Computed values

When tetragonal Zn16Ge15Sb32Po [P-4] is calculated with HSEsol, the calculated energy gap is 0.19 eV.

When triclinic Gd4NiHf2O12 [P1] is calculated with HSE06, the calculated energy gap is 1.45 eV.

We ran r2SCAN on the (100) surface of NaLiCuP [Pmn21] and found that its surface energy is 0.36 J m⁻².

When rhombohedral BiSc3(BO3)4 [R3] is calculated with HSE06, the calculated smallest direct band-gap energy Eg,dir is 5.44 eV and the calculated SOC-corrected band gap is 4.36 eV.